First-principles data

Within GGA-PBEsol, NiPd [R$\bar{3}$m] (under biaxial strain of +2% in the (0001) plane) is found to have a perpendicular strain ε$_{⊥}$ along the (0001) normal of -1.441 %.
SnTiCd$_{2}$O$_{6}$ [R3] (under biaxial strain of -0.8% in the (0001) plane) was studied in r²SCAN, where its perpendicular strain ε$_{⊥}$ along the (0001) normal equals 0.836 %.
Within rev-vdW-DF2, GeSi$_{5}$C$_{5}$Sn [P3m1] (under biaxial strain of -1.2% in the (0001) plane) is found to have a perpendicular strain ε$_{⊥}$ along the (0001) normal of 0.156 %.
Within rev-vdW-DF2, GeSb$_{2}$SeTe$_{3}$ [R3m] (under biaxial strain of -0.8% in the (0001) plane) is found to have a perpendicular strain ε$_{⊥}$ along the (0001) normal of 0.941 %.
Within PBE+D3(BJ), W$_{3}$NbS$_{8}$ [P$\bar{6}$m2] (under biaxial strain of -3% in the (0001) plane) is found to have a perpendicular strain ε$_{⊥}$ along the (0001) normal of 0.935 %.
Within rev-vdW-DF2, Sn$_{3}$VS$_{7}$Se [P3m1] (under biaxial strain of +1% in the (0001) plane) is found to have a perpendicular strain ε$_{⊥}$ along the (0001) normal of -1.005 %.
Within GGA-PBE, MgSr$_{2}$BaGe$_{2}$O$_{8}$ [P$\bar{3}$m1] (under biaxial strain of -1.5% in the (0001) plane) is found to have a perpendicular strain ε$_{⊥}$ along the (0001) normal of 0.538 %.
Within GGA-PBEsol, Mn2FeTe3 [R-3c] (-3% biaxial strain in the (0001) plane) is found to have a perpendicular strain ε$_{⊥}$ along the (0001) normal of 1.359 %.